DFT results

| Compound | Symmetry | Functional | Result |
|---|---|---|---|
| P2N7H12Br | P-1 | r2SCAN+rVV10 | first-neighbor distance r(N–H) 1.01 Å; first-neighbor distance r(P–N) 1.59 Å; first-neighbor distance r(H–Br) 2.38 Å |
| Ti8MoSi2 | C2/m | DFT-r2SCAN | first-neighbor distance r(Ti–Si) 2.55 Å; first-neighbor distance r(Ti–Mo) 2.57 Å |
| Pt3Nb13 | Amm2 | DFT-r2SCAN | first-neighbor distance r(Nb–Pt) 2.73 Å; minimum Nb–Nb interatomic distance 2.77 Å |
| K2Pb2Te2S | C2/m | r2SCAN+rVV10 | first-neighbor distance r(Pb–S) 2.80 Å; first-neighbor distance r(Pb–Te) 3.06 Å; first-neighbor distance r(K–S) 3.14 Å |
| Zn3Li4RbF12 | Im-3 | DFT-r2SCAN | first-neighbor distance r(Zn–F) 1.91 Å; first-neighbor distance r(Li–F) 2.03 Å; first-neighbor distance r(Rb–F) 2.79 Å |
| ThCe2Na3Se6 | C2/m | r2SCAN+rVV10 | first-neighbor distance r(Th–Se) 2.93 Å; first-neighbor distance r(Ce–Se) 3.00 Å; first-neighbor distance r(Na–Se) 3.00 Å |
| TiNiMg30O32 | P4/mmm | r2SCAN+U | first-neighbor distance r(Ti–O) 1.93 Å; first-neighbor distance r(Mg–O) 2.04 Å; first-neighbor distance r(Ni–O) 2.16 Å |
| C15H12O5 | P-1 | r2SCAN+rVV10 | first-neighbor distance r(H–O) 0.99 Å; first-neighbor distance r(C–H) 1.08 Å; first-neighbor distance r(C–O) 1.25 Å; minimum C–C interatomic distance 1.38 Å |